First-principles data

* adsorbed Mo(NH)Cl4 on β-phase Mo2N(001) with a mixed Mo–N termination: rev-vdW-DF2 (remark: some starts fell apart, so it may be short-lived) net Bader charge on the adsorbate -1.41 e, work function change on adsorption (one adsorbate per 1.08 nm²) 1.25 eV, highest harmonic wavenumber of the adsorbate 3363 cm-1
* CO on O-precovered Mo(110) (8.0 O/nm²), 1.12 nm² cell: rev-vdW-DF2 net Bader charge on the adsorbate -0.43 e, work function change on adsorption 0.18 eV, highest harmonic wavenumber of the adsorbate 1868 cm-1
* SiMe3(NHSiMe3) adsorbed on α-quartz SiO2(0001) with 9.7 geminal silanols per nm², coverage 0.70 per nm², intact: r²SCAN+rVV10 net Bader charge on the adsorbate 0.09 e, vacuum level shift on adsorption -0.53 eV
* HfCl4 adsorbed on a β-Si3N4(0001) surface terminated with 6.0 NH2 nm⁻² and 6.0 NH nm⁻², coverage 0.67 per nm², intact: r²SCAN+rVV10 net Bader charge on the adsorbate -0.11 e, vacuum level shift on adsorption 1.34 eV
* C atom adsorbed on the Ir(111) surface: rev-vdW-DF2 net Bader charge on the adsorbate -0.46 e, work function change on adsorption (one adsorbate per 1.03 nm²) 0.03 eV, highest harmonic wavenumber of the adsorbate 588 cm-1
* In(EtCp) adsorbed on bare Cu(111), coverage 1.14 per nm², intact: r²SCAN+rVV10 net Bader charge on the adsorbate 0.31 e, work function change on adsorption -0.92 eV
* HI on I-precovered Ru(0001) (5.9 I/nm²), 1.02 nm² cell: rev-vdW-DF2 net Bader charge on the adsorbate 0.06 e, work function change on adsorption -0.13 eV, highest harmonic wavenumber of the adsorbate 1615 cm-1
* SiH2Cl2 on Co/Si-terminated CoSi(100) with 20.5 preadsorbed Co atoms/nm², 1.17 nm² cell: rev-vdW-DF2 (remark: it may split as it lands) net Bader charge on the adsorbate -0.01 e, work function change on adsorption -0.83 eV, highest harmonic wavenumber of the adsorbate 2214 cm-1
* AlMe3 adsorbed on bare WC(0001), ending in W, coverage 1.14 per nm², intact: r²SCAN+rVV10 (remark: at best metastable, as a reacted form is lower in r2SCAN+rVV10; some Bader basins are ill defined) net Bader charge on the adsorbate -0.19 e
* CH3C(CH)O adsorbed on Al/Co-terminated CoAl(110): rev-vdW-DF2 net Bader charge on the adsorbate -1.27 e, work function change on adsorption (one adsorbate per 0.91 nm²) -0.31 eV, highest harmonic wavenumber of the adsorbate 3040 cm-1
* CHC adsorbate on the Al3Sc(111) slab with mixed Al–Sc termination and a pre-existing N adlayer of 13.8 atoms/nm², 1.16 nm² cell: rev-vdW-DF2 (remark: the surface itself rearranges; the layer rearranges into a lower form than its reference; the layer is metastable) net Bader charge on the adsorbate -0.87 e, work function change on adsorption -0.31 eV, highest harmonic wavenumber of the adsorbate 3316 cm-1
* atomic H adsorbed on 4H-SiC(0001), with one H on each top Si atom, coverage 1.02 per nm²: r²SCAN+rVV10 (remark: at best metastable, as a reacted form is lower in r2SCAN+rVV10; a bond of the surface opens) net Bader charge on the adsorbate 0.05 e, vacuum level shift on adsorption -0.06 eV, magnitude of the adsorbate's Hirshfeld spin moment 0.03 μB
* ClF3 adsorbed on Si(100)-(2×1) with one OH and one H per dimer, all OH on the same side of the row, coverage 0.85 per nm², intact: r²SCAN+rVV10 (remark: at best metastable, as a reacted form is lower in r2SCAN+rVV10) net Bader charge on the adsorbate -0.20 e, vacuum level shift on adsorption 0.56 eV
* hydroxylated anatase TiO2(001) (4.7 terminal OH per nm²) with adsorbed SO2, coverage 0.78 per nm², intact: r²SCAN+rVV10 (remark: the real surface's reconstruction is left out) net Bader charge on the adsorbate -0.04 e, vacuum level shift on adsorption -0.10 eV
* N2O on hydroxylated bixbyite In2O3(111) with 3.4 bridging OH per nm², coverage 0.56 per nm², intact: r²SCAN+rVV10 net Bader charge on the adsorbate -0.02 e, vacuum level shift on adsorption 0.00 eV
* SiI2CH3 adsorbed on Si-terminated C54-TiSi2(111): rev-vdW-DF2 net Bader charge on the adsorbate -0.37 e, work function change on adsorption (one adsorbate per 1.36 nm²) 0.21 eV, highest harmonic wavenumber of the adsorbate 3034 cm-1
* atomic chlorine adsorbed on rhodium (111) with zinc preadsorbed at 11.9 atoms/nm², 1.01 nm² cell: rev-vdW-DF2 (remark: the surface itself rearranges; the layer rearranges into a higher form than its reference, and a lower one may exist) net Bader charge on the adsorbate -0.57 e, work function change on adsorption 0.16 eV, highest harmonic wavenumber of the adsorbate 228 cm-1
* adsorbed CHCCHCCH on Al/Ir-terminated IrAl(110): rev-vdW-DF2 net Bader charge on the adsorbate -1.39 e, work function change on adsorption (one adsorbate per 1.02 nm²) -0.61 eV, highest harmonic wavenumber of the adsorbate 3024 cm-1
* CHF3 on AlN(0001) where each top Al atom carries either NH2 (three in four) or NH3 (one in four), coverage 1.00 per nm², intact: r²SCAN+rVV10 (remark: the slab has an unscreened polarization field) net Bader charge on the adsorbate -0.03 e, vacuum level shift on adsorption 0.43 eV
* atomic O adsorbed on hydroxylated wurtzite ZnO(10-10), with 3.0 terminal OH, 3.0 bridging OH and 3.0 H2O per nm², coverage 0.75 per nm²: r²SCAN+rVV10 (remark: at best metastable, as a reacted form is lower in r2SCAN+rVV10; a bond of the surface opens) net Bader charge on the adsorbate -0.73 e, vacuum level shift on adsorption 0.11 eV, magnitude of the adsorbate's Hirshfeld spin moment 0.00 μB
* SiCl4 on the clean bixbyite Y2O3(111) surface, coverage 0.52 per nm², intact: r²SCAN+rVV10 (remark: at best metastable, as a reacted form is lower in r2SCAN+rVV10) net Bader charge on the adsorbate -0.02 e, vacuum level shift on adsorption -0.32 eV
* Zr(NMe2)4 adsorbed on amorphous HfO2 with 6.7 OH per nm², coverage 0.84 per nm², intact: r²SCAN+rVV10 (remark: one small patch, and a learned potential made the glass; at best metastable, as a reacted form is lower in r2SCAN+rVV10; a bond of the surface opens) net Bader charge on the adsorbate 0.07 e, vacuum level shift on adsorption -0.23 eV
* SiClN(CH3)2 on Si-terminated RhSi(011) in the MnP structure, indexed with b < a < c: rev-vdW-DF2 net Bader charge on the adsorbate 0.17 e, work function change on adsorption (one adsorbate per 1.58 nm²) -0.51 eV, highest harmonic wavenumber of the adsorbate 3028 cm-1
* H2 adsorbed on a free sheet of graphene, coverage 0.77 per nm², intact: r²SCAN+rVV10 net Bader charge on the adsorbate 0.00 e, work function change on adsorption 0.00 eV